DFT results

SrSc7Cr8Te8O48 (P-1) | r²SCAN+U | mass density 5.26 g/cm^3 | energy above the convex hull of competing phases 42 meV atom⁻¹ | density of states at the Fermi energy 0.17 per eV per atom